DFT results

- triclinic CsHgSiTe$_{3}$ (space group P$\bar{1}$): DFT (PBEsol) enthalpy of formation -0.4 eV/atom
- tetragonal Rh$_{3}$CdIn$_{2}$ (space group P4/mmm): DFT (r2SCAN) enthalpy of formation -0.4 eV/atom
- FeIn2GaTe4 (space group C2): r²SCAN+rVV10 enthalpy of formation -0.2 eV/atom
- tetragonal Lu$_{4}$RuOs (space group P4/mmm): DFT (r2SCAN) enthalpy of formation -0.4 eV/atom